{"compound": "near-interfacial V_O defect with one F atom added, a-HfO2 on a-InGaZnO4", "system": "in the amorphous InGaZnO4, 1.0 Å away from interface 1", "method": "HSE06", "remark": "one site in one model; includes a wider rearrangement of the stack; a lower structure may be missing; not checked against measurements", "binding energy (positive if bound) relative to interstitial F 5.0 Å into the amorphous InGaZnO4 (Fermi level at the VBM of amorphous InGaZnO4) [eV]": 1.05, "binding energy (positive if bound) relative to interstitial F 5.0 Å into the amorphous InGaZnO4 (Fermi level at mid-gap of amorphous InGaZnO4) [eV]": 1.05, "binding energy (positive if bound) relative to interstitial F 5.0 Å into the amorphous InGaZnO4 (Fermi level at the CBM of amorphous InGaZnO4) [eV]": 1.05}